First-principles data

r2SCAN gives an In atom (bonded to 6 O; to 5 O without the defect; 3.51 Å from the defect) at an O vacancy (charge +2; the missing O was bonded to 2 In, 1 Ga and 1 Zn; nearest metals In at 2.0 Å, Zn at 2.1 Å, Ga at 2.3 Å, In at 2.8 Å and In at 2.8 Å) in a-InGaZnO4 (cooling rate 3 K/ps) (remark: not checked against measurements; a learned potential made the glass; includes a lasting rearrangement of the glass; without the cell's charged background, about 0.2 eV higher per unit of positive charge; with the core hole its sign may differ) an initial-state chemical shift of the In 1s binding energy from its mean in the defect-free film of -0.06 eV and an initial-state In 1s core-level binding energy shift relative to the same atom in the defect-free structure of -0.21 eV. r2SCAN gives an In atom (with a share of the trapped electrons; neighbours O at 2.15, 2.19, 2.20, 2.20 and 2.50 Å; nearest metal In at 2.78 Å; 3.6 Å from the defect) at interstitial H (charge -1; as a hydroxyl; nearest metals Ga at 2.5 Å, In at 2.7 Å, Ga at 2.8 Å, In at 3.1 Å and Ga at 3.3 Å) in amorphous ternary oxide containing indium and gallium in a mole ratio of 1 to 1 (remark: not checked against measurements; a learned potential made the glass; it may ionize in a larger cell; metals trap two of the electrons, and in HSE06 such forms are almost never as stable as charge +1; includes a lasting rearrangement of the glass; without the cell's charged background, about 0.2 eV higher per unit of positive charge; with the core hole its sign may differ) an initial-state chemical shift of the In 1s binding energy from its mean in the defect-free film of 0.04 eV and an initial-state In 1s core-level binding energy shift relative to the same atom in the defect-free structure of 0.19 eV. r2SCAN predicts that an In atom (bonded to 5 O; to 6 O without the defect; 2.17 Å from the defect) at an O vacancy (charge 0; the missing O was bonded to 4 In; nearest metals In at 1.8 Å, In at 2.2 Å, In at 2.9 Å, In at 3.0 Å and In at 3.1 Å) in non-crystalline In2O3 (remark: not checked against measurements; a learned potential made the glass; it may ionize in a larger cell; includes a lasting rearrangement of the glass; with the core hole its sign may differ) has an initial-state chemical shift of the In 1s binding energy from its mean in the defect-free film of 0.45 eV and an initial-state In 1s core-level binding energy shift relative to the same atom in the defect-free structure of 0.44 eV. r2SCAN gives an In atom (bonded to 6 O; 2.68 Å from the defect) at interstitial H (charge -1; as a hydroxyl; nearest metals Ga at 2.3 Å, Zn at 2.5 Å, In at 2.7 Å, In at 2.8 Å and Zn at 2.8 Å) in amorphous In-Ga-Zn oxide (In:Ga:Zn = 2:1:1) (remark: not checked against measurements; a learned potential made the glass; it may ionize in a larger cell; metals trap two of the electrons, and in HSE06 such forms are almost never as stable as charge +1; includes a lasting rearrangement of the glass; without the cell's charged background, about 0.2 eV higher per unit of positive charge; with the core hole its sign may differ) an initial-state chemical shift of the In 1s binding energy from its mean in the defect-free film of 0.02 eV and an initial-state In 1s core-level binding energy shift relative to the same atom in the defect-free structure of 0.44 eV.